{"formula": "a-InGaZnO4 at a low density of 5.24 g/cm³", "case": "Zn atom (bonded to 4 O; 2.86 Å from the defect) at an O vacancy (charge 0; the missing O was bonded to 2 Ga and 1 Zn; nearest metals Ga at 1.7 Å, Ga at 1.8 Å, Zn at 1.9 Å, Zn at 2.9 Å and Zn at 3.6 Å)", "xc": "HSE06 on r²SCAN geometries", "remark": "such values missed their lab check; a learned potential made the glass", "C_Q (e²qQ/h) of ⁶⁷Zn [MHz]": 36.2}
{"formula": "amorphous In-Ga-Zn oxide (In:Ga:Zn = 1:3:6)", "case": "Zn atom (bonded to 4 O; 3.49 Å from the defect) at interstitial H (charge -1; as H on metal; nearest metals Ga at 1.6 Å, Zn at 1.9 Å, Ga at 2.5 Å, Zn at 3.2 Å and Zn at 3.5 Å)", "xc": "LAK on r²SCAN geometries", "remark": "such values missed their lab check; a learned potential made the glass; usually not the lowest form at this charge", "C_Q (e²qQ/h) of ⁶⁷Zn [MHz]": 24.5}
{"formula": "amorphous In-Ga-Zn-O (In:Ga:Zn = 3:1:2)", "case": "Zn atom (neighbours O at 1.83, 1.90 and 1.92 Å; nearest metal Zn at 2.83 Å; 2.49 Å from the defect) at an O vacancy (charge +2; the missing O was bonded to 2 In and 2 Zn; nearest metals Zn at 1.9 Å, In at 2.2 Å, In at 2.3 Å, Zn at 2.5 Å and In at 3.6 Å)", "xc": "LAK on r²SCAN geometries", "remark": "such values missed their lab check; a learned potential made the glass", "C_Q (e²qQ/h) of ⁶⁷Zn [MHz]": 52.1, "EFG tensor asymmetry": 0.47}
{"formula": "amorphous In-Ga-Zn oxide (In:Ga:Zn = 1:1:2)", "case": "Zn atom (bonded to 4 O; to 5 O without the defect; 2.41 Å from the defect) at an O vacancy holding two H (charge +2; as one H on metal and a hydroxyl; the missing O was bonded to 1 In and 3 Zn; nearest metals Zn at 2.0 Å, Zn at 2.0 Å, In at 2.1 Å, Zn at 2.4 Å and Zn at 3.6 Å)", "xc": "r²SCAN", "remark": "such values missed their lab check; a learned potential made the glass", "C_Q (e²qQ/h) of ⁶⁷Zn [MHz]": 27.4, "EFG tensor asymmetry": 0.11}